[DFT-r2SCAN] Ga vacancy with added 3 H near the interface of pseudomorphic Al0.25Ga0.75N on GaN(0001), 4.2 Å into the Al0.25Ga0.75N from interface 1, the Ga face, (0001), of GaN against Al0.25Ga0.75N (remark: one site in one model; not checked against measurements): binding energy (positive if bound) relative to 3 separate atoms of interstitial H 5.0 Å into the Al0.25Ga0.75N (Fermi level at mid-gap of GaN) = 9.90 eV, binding energy (positive if bound) relative to 3 separate atoms of interstitial H 5.0 Å into the Al0.25Ga0.75N (Fermi level at the CBM of GaN) = 9.68 eV